DFT results

Formula, Symmetry, Method, States at the Fermi level per eV per atom of its element (Y 4d), States at the Fermi level per eV per atom of its element (Sc 3d), States at the Fermi level per eV per atom of its element (Zr 4d), States at the Fermi level per eV per atom of its element (Sb 5s), States at the Fermi level per eV per atom of its element (Sb 5p)
Y2ScZrSb2, Immm, r2SCAN+rVV10, 1.21, 0.96, 0.68, 0.006, 0.060